- 2H-MoS2 (space group P63/mmc), interstitial Fe: r2SCAN+rVV10 with HSE06 band edges emission width at 300 K (hole capture at charge 0) 0.24 eV